DFT results

Crystal  Symmetry  Case  Method  Remark  Result
SnSi7  R3  neutral Sn vacancy, 32-atom cell  DFT (PBE)  doubtful  total spin moment ms of the cell 0.003 Bohr magnetons
Al3Zn2  Immm  -  PBE+D3  -  density of states within about 0.2 eV of the Fermi energy 0.356 states/eV per atom